Computed values

Na3Nd2PaTe6 (C2/m) was studied in r2SCAN+rVV10, where its magnetic moment at the neodymium sites with 4f moments omitted equals 0.06 μ_B and its magnetic moment at the protactinium sites with 4f moments omitted equals 1.36 μ_B.